Calculations on the barium scandium gold sulfide BaScAuS3 (Cmcm, orthorhombic) with GGA-PBEsol yield an E_form of -1.54 eV per atom.